Calculated properties

O vacancy in amorphous In–Ga–Zn–O with a cation ratio In:Ga:Zn of 1:3:6, N = 154 atoms, sample 4 by HSE06 + transition-state theory with r2SCAN prefactors (remark: a learned potential made the glass; not checked against measurements; corrected for the glass's own relaxation) -> defect diffusivity at 100 °C in charge state +2, as log10(D in cm²/s) -16.5, defect diffusivity at 200 °C in charge state +2, as log10(D in cm²/s) -13.3, defect diffusivity at 300 °C in charge state +2, as log10(D in cm²/s) -11.2, defect diffusivity at 400 °C in charge state +2, as log10(D in cm²/s) -9.6
yttrium nickel boride (YNi2B2) (C2/c), relaxed using the r2SCAN functional, b the shortest axis and a the longest by PBEsol -> ratio λ/⟨σ⟩ of mean free path to direction-averaged conductivity (constant λ) 15.6 ×10⁻¹⁶ Ω m²
amorphous InGaZnO4 of low density (5.53 g/cm³), In atom (neighbours O at 2.05, 2.07, 2.11 and 2.12 Å; nearest metal Zn at 3.09 Å; 2.28 Å from the defect) at an O vacancy (charge +1; the missing O was bonded to 1 In, 1 Ga and 2 Zn; nearest metals Ga at 1.8 Å, Zn at 2.0 Å, In at 2.3 Å, Zn at 2.6 Å and Ga at 3.5 Å) by r2SCAN (remark: not checked against measurements; a learned potential made the glass; this method's Ga and In couplings were 30 to 70% too small in two measured radicals; the isotropic part lacks core polarization; this form is never the stable one in HSE06) -> isotropic hyperfine parameter a for In-115 460 MHz, ¹¹⁵In A-tensor principal value (smallest by absolute value) 446 MHz, principal ¹¹⁵In hyperfine coupling constant of intermediate magnitude 449 MHz, largest-magnitude principal value of the ¹¹⁵In hyperfine tensor 484 MHz
coherent periodic TiO2/GeO2 multilayer in the anatase structure with (100)-oriented layers, 1 and 1 cation planes in turn, stress-free, space group P21/m, the ideal anatase cell's axes by LDA (remark: not checked against measurements) -> lattice constant a 3.661 angstrom, b 3.696 angstrom, lattice parameter c 9.483 angstrom, formula unit volume Vfu 32.07 Å^3, maximum deviation of the cell angles from 90° 1.6 deg
a-SiO2 slab with 4.1 surface OH per nm², reaction Mo(cht)(CO)3 → Mo(cht)(CO)2* + CO (Mo(cht)(CO)3 = tricarbonyl(cycloheptatriene)molybdenum) at a full inhibitor layer of (dimethylamino)trimethylsilane (bound by SiMe3(NMe2) + H* → SiC3H9* + C2H7N; 2.8 per nm²), less one molecule per cell,, 1.45 nm² surface unit cell by r2SCAN+rVV10 (remark: not checked against measurements; from a constrained structure, not a true saddle; one patch of a glass that a learned potential made; the slab has a lower form) -> saddle-point energy relative to the isolated reactants 1.28 eV, activation energy from the adsorbed state 2.03 eV, ETS(inhibited) − ETS(uninhibited), each at its best site 0.60 eV
the gas-phase reaction Ir(EtCp)(chd) + NH3 → Ir(NH2)(chd) + EtCpH, chd: 1,3-cyclohexadiene by CCSD(T)//PBE0-D3(BJ) (remark: not checked against measurements) -> 298 K reaction enthalpy 196.3 kJ/mol
polar Pca2₁ phase of HfO2 with 6.25 cat.% Ce, no applied stress, one quasirandom Hf30Ce2O64 supercell, single-domain homogeneous reversal, Pbcm-mediated, O crossing from one side of the cation planes to the other by HSE06 on r2SCAN+rVV10 geometries -> theoretical E_gap (at the transition state) 3.97 eV
gas-phase reaction Al(N(CH3)2)2(EtCp) → AlH(N(CH3)2)(EtCp) + CH3NCH2 by RPBE//PBE0-D3(BJ) (remark: the same calculation in ωB97M-V missed its lab check on main-group barriers) -> ΔH‡(298 K), single step 139.8 kJ/mol